Simulation summary

## spinel cadmium iron oxide (Fd-3m), gap: HSE06, wavelength: 589, thickness: 30
an independent-particle absorption spectrum (r2SCAN+U, shifted to HSE06's gap) results
calculated offset of the absorption edge above Eg: 0.08 eV
n(589 nm): 2.28
birefringence Δn at 589 nm: 0.002
experimental value: refractive index 2.39 (at 589 nm)

## Ga4GeSb2Se (I-42m)
an independent-particle absorption spectrum (r2SCAN, shifted to G0W0's gap) results
calculated offset of the absorption edge above Eg: 0.09 eV
birefringence Δn at 589 nm: 0.492
n(589 nm): 4.30